DFT results

When Cd4HgS3Te2 (R3m) (+4.5% shear strain between [11-20] and [1-100]) is calculated with PBEsol, the energy relative to the unstrained cell is 2.883 meV/atom and the shear stress is 0.776 GPa.
When PbZn$_4$SeTe$_4$ (R3m, No. 160) is calculated with HSE06, the volume is 30.7 Å³ per atom.
When ordered Hg$_{0.25}$Zn$_{0.75}$S (P$\bar{4}$m2, No. 115) is calculated with PBEsol, the lattice constant a is 3.860 Å, the lattice constant c is 11.09 Å, the density is 5.276 g/cm³ and the mean distance to the nearest neighbour is 2.352 Å.
We ran r2SCAN on Sr$_2$Pb$_4$Te$_5$S (C2/m, No. 12) and found that its hole mass (harmonic mean over directions) is 0.224 m_e.